First-principles data

compound & symmetry & system & functional & remark & result & experiment \\
\hline
CTe2 & Pa-3 & - & HISS & doubtful: the result may have an error that comes from the set-up or the analysis & electron effective mass 1.66 m0 & - \\
tausonite (strontium titanate) & - & +1.2% biaxial strain parallel to (111) & PBEsol+U & - & mean electronic dielectric constant ε$_{∞}$ 5.830; directionally averaged long-wavelength refractive index 2.414; birefringence (n$_{e}$ − n$_{o}$) -0.015 & unstrained SrTiO3 (cubic, Pm-3m): refractive index 2.41 (298 K); unstrained SrTiO3 (perovskite, Pm-3m): electronic permittivity 5.2; unstrained SrTiO3 (phase not stated): size of the birefringence 0.001 (single crystal, 99% 18O-substituted, ferroelectric, approximate low-temperature maximum, zero field, rotating analyzer) \\
tetragonal Ge$_{2}$Si & I4/mmm, tetragonal & - & RPA@PBEsol & doubtful: it includes the strain energy of another functional's geometry & enthalpy of formation 0.55 eV per atom & - \\
BaCaTi2O6 & Pmm2 & - & HSE12 & - & calculated minimum direct band gap 4.450 eV & - \\
triclinic C$_{12}$H$_{4}$P$_{2}$Se$_{2}$ & P$\bar{1}$, triclinic & - & rVV10 & - & atomic volume 14.0 Å³ per atom & - \\
orthorhombic BaAu$_{2}$VSe$_{4}$ & I222, orthorhombic & FM state & LDA & doubtful: it includes the strain energy of another functional's geometry & enthalpy of formation -0.66 eV per atom & - \\
rhombohedral C$_{5}$N$_{4}$ & R3c, rhombohedral & +1% biaxial strain parallel to (11$\bar{2}$0) & HSE12 & - & calculated minimum direct band gap 8.177 eV; median optical transition energy 10.90 eV & - \\
tetragonal Cs$_{2}$MgH$_{4}$ & I4/mmm, tetragonal & - & AFQMC & - & cohesive energy E$_{c}$ 2.128 eV per atom & - \\
tetragonal Ir$_{3}$CuAl$_{4}$ & P4/mmm, tetragonal & - & HSEsol & - & calculated energy gap 0.00 eV & - \\
triclinic As$_{5}$P$_{3}$ & P1, triclinic & ordered P1 structure with 75% unlike-atom pairs & MS2 & doubtful: it includes the strain energy of another functional's geometry & enthalpy of formation 0.05 eV per atom & - \\
monoclinic Si$_{2}$HCl$_{5}$ & P2$_{1}$/c, monoclinic & uniaxially strained by +3.6% along [001] & HSE06+D3 & - & atomic volume 29.2 Å³ per atom & - \\
tetragonal BaIn$_{6}$Pb$_{2}$ & P4/mmm, tetragonal & - & HSE03+SOC & - & mean density of states in a window of roughly ±0.2 eV centred on E$_{F}$ 0.454 states/eV per atom & - \\
cubic nickel diphosphide & Pa$\bar{3}$, cubic & - & PET-OMat-S (machine-learned potential) & - & longitudinal acoustic velocity (polycrystalline average) 7.259 km/s; transverse elastic wave velocity in the polycrystal 4.224 km/s; θ$_{D}$^el 585.2 K & - \\
rhombohedral Y$_{6}$IrO$_{12}$ & R$\bar{3}$, rhombohedral & - & LDA & - & highest spin magnetic moment among all atomic sites 1.347 Bohr magnetons & - \\
monoclinic Mg$_{2}$Cu$_{4}$SiGeS$_{6}$Se$_{2}$ & Cm, monoclinic & at a pressure of 15 GPa & WC & - & electron effective mass 0.34 m0 & - \\
tetragonal MgAu$_{2}$SiSe$_{4}$ & I$\bar{4}$2m, tetragonal & - & mBEEF & - & direction-averaged hole mass m$_{h}$ (harmonic mean) 0.146 m0 & - \\
hexagonal WTi$_{2}$Se$_{6}$ & P$\bar{6}$m2, hexagonal & - & r2SCAN+rVV10 & - & enthalpy of formation -0.96 eV per atom & - \\
orthorhombic VRuNiSi$_{3}$ & Pmm2, orthorhombic & - & PBEsol & - & atomic volume 14.0 Å³ per atom & - \\
MnFe3Pd3Ni & Pmm2 & at 2 GPa & PBEsol & - & mean density of states in a window of roughly ±0.2 eV centred on E$_{F}$ 0.698 states/eV per atom; spin polarization around the Fermi energy -52.88 %; highest spin magnetic moment among all atomic sites 3.393 Bohr magnetons & - \\
TiRu2Ni & P4/mmm & - & MACE-MPA-0 (machine-learned potential) & - & enthalpy of formation -0.29 eV per atom & - \\
tetragonal Mn$_{4}$FePtPd$_{4}$ & P4mm, tetragonal & - & r2SCAN & not the ground state & enthalpy of formation -0.38 eV per atom & - \\
RhZn7 & Fm-3m & - & SG4 & - & shear modulus (VRH average) 44.68 GPa; Young's modulus (Voigt–Reuss–Hill average) 119.8 GPa; elastic stiffness constant C$_{11}$ 155.1 GPa; elastic stiffness constant C$_{12}$ 110.7 GPa; elastic stiffness constant C$_{44}$ 71.22 GPa; ν (Hill average) 0.341 & - \\
orthorhombic W$_{4}$ReMo$_{3}$Sn$_{4}$ & Amm2, orthorhombic & +0.75% biaxial strain parallel to (100) & r2SCAN+SOC & - & mean density of states in a window of roughly ±0.4 eV centred on E$_{F}$ 0.401 states/eV per atom & - \\
orthorhombic Cu$_{2}$ZnSiTe$_{4}$ & Aem2, orthorhombic & - & HSE06 & doubtful: it includes the strain energy of another functional's geometry & enthalpy of formation -0.23 eV per atom & - \\